Simulation summary

Formula; Space group; System; Method; Result; measured
GdCu5; P6/mmm; +2% biaxial strain in the (0001) plane; DFT (PBE); "Fermi-level density of states 0.632 states/eV per atom; spin polarization ratio near the Fermi energy 10.72 %"; -
Ag8S; Immm; started as Immm; DFT-LDA; atomic volume 17.8 Å³/atom; -
Fe₃Ni₂; No. 123; -; DFT (PBE); net magnetization 1.79 μB/atom; Fe0.6Ni0.4 (alloy, Fm-3m): saturation moment per atom = 1.82 μB
Eu₅Au₂In₄; No. 55; -; PBE+U; atomic volume 30.0 Å³/atom; -